Compound  Case  Functional  Remark  Result
N at the Ir/TiN coincidence phase boundary with (111) planes facing each other and Ti-terminated TiN  solute coverage 1 atom per 1.02 nm², 16:13 coincidence cell, 13.9° rotation, TiN strained 0.8% and 0.8%  DFT (PBEsol)  not checked against measurements; an idealized interface, with no sites tried inside the TiN  segregation energy from an interstitial site in bulk Ir (negative if bound) (most stable site) -2.81 eV
B at the Σ5 (210)[001] symmetric tilt grain boundary in fcc Ir  substituting for Ir 0.8 Å from the boundary plane, one solute atom per 0.83 nm²  DFT (r2SCAN)  this method missed its lab check; the solute relaxes over 1 Å off that site  segregation energy from an interstitial site in bulk Ir (negative if bound) -0.72 eV
hydrogen segregated at the Ir(111)∥Ti(0001) coincidence interface  A = 1.02 nm² per solute, coincidence lattice of 16:13 surface meshes, azimuthal rotation 13.9°, Ti strained by 2.7% and 2.7%  RPBE  not checked against measurements; an idealized interface, with no sites tried inside the Ti; the interface's composition is only metastable; a lower structure may exist  segregation energy from an interstitial site in bulk Ir (negative if bound) (most stable site) -1.69 eV